CdGa2SiP4 [Pmn2_1], Ag_Cd defect
functional: r2SCAN+rVV10, against HSE06's band edges
Ag's acceptor level above the valence-band top: 0.11 eV
defect's deepest level, from the nearer band edge: 0.11 eV